DFT results

[DFT-LDA] Ag8SO3 (F-43m) (remark: doubtful: the cell and its end members may not have kept one structure): mixing energy relative to Ag2O and Ag2S in the Pn-3m structure = 33.49 meV atom⁻¹